Calculated properties

At the r2SCAN+rVV10 level, SiCl4 adsorbed on amorphous HfO2 with 6.7 OH per nm² (1.19 nm² cell) (remark: one patch of a glass that a learned potential made) shows a d(Si_ads–O_surf), shortest of 1.78 angstrom, a d(Cl_ads–Hf_surf), shortest of 2.67 angstrom, a d(Cl_ads–H_surf), shortest of 2.17 angstrom, a maximum adsorption-induced Si–Cl bond stretching in the molecule of 15 % and a total Bader charge of the adsorbed molecule of 0.07 e.